Computed values

1T-titanium ditelluride, Bi substituting for Te (BiTe), doped with 5.56% bismuth and biaxially strained by -1.6% in the (0001) plane by rev-vdW-DF2 => a-axis length 3.693 angstrom, c 6.604 angstrom, average of the 3 shortest interatomic distances from the doping site 2.915 angstrom, relative change in volume per atom 0.193 %
ScZnInO4 (space group Imma, #74) by PBE => a-axis length 6.302 angstrom, unit cell dimension b 6.332 angstrom, c 8.952 angstrom
In2Ga3AlN6 (space group P3m1, #156), Cd substituting for Ga (CdGa) (site 2 of 3), 8.33% Cd substitution by PBEsol => a-axis length 3.291 angstrom, c 16.26 angstrom, average of the 4 shortest interatomic distances from the doping site 2.180 angstrom, relative change in volume per atom 1.376 %
Ba5SrO6 (space group C2/m, #12) by PBEsol => a-axis length 20.08 angstrom, unit cell dimension b 3.865 angstrom, c 6.706 angstrom
Zr3Ti2N5 (space group R-3m, #166) by PBE => a-axis length 3.166 angstrom, c 38.52 angstrom
HfTiN2 (space group Pmmn, #59) by r2SCAN => a-axis length 3.115 angstrom, unit cell dimension b 4.395 angstrom, c 6.206 angstrom, calculated density 9.941 g cm⁻³, avg. NN distance r_NN 2.162 angstrom, shortest interatomic distance 2.137 angstrom
TiSi2 (titanium disilicide) (space group C2/c, #15), As substituting for Si (AsSi) (12-fold site), substitution level 1/20 by PBEsol => a-axis length 3.519 angstrom, unit cell dimension b 13.42 angstrom, c 3.561 angstrom, average of the 12 shortest interatomic distances from the doping site 2.789 angstrom, relative change in volume per atom 0.712 %
GaSb (gallium antimonide), Si substituting for Ga (SiGa), 25% Si substitution by PBE => a-axis length 6.228 angstrom, average of the 4 shortest interatomic distances from the doping site 2.683 angstrom, relative change in volume per atom 0.614 %
Li2FeNi3O8 (space group R-3m, #166) by PBEsol (remark: doubtful) => a-axis length 5.660 angstrom, c 13.77 angstrom, calculated density 4.877 g cm⁻³, avg. NN distance r_NN 1.891 angstrom, average distance from Li to its 4 nearest neighbors 1.927 angstrom
Cu2InGaO4 (space group P-3m1, #164) by PBE => a-axis length 3.177 angstrom, c 11.65 angstrom
In2GaAlS6 (space group R3) by PBEsol => a-axis length 6.324 angstrom, c 16.90 angstrom
In2Ga4P3Sb3 (space group Pmm2, #25), Zn substituting for Ga (ZnGa) (next to 4 Sb), substitution level 1/8 by PBEsol => a-axis length 4.045 angstrom, unit cell dimension b 12.80 angstrom, c 5.897 angstrom, average of the 4 shortest interatomic distances from the doping site 2.561 angstrom, relative change in volume per atom -1.133 %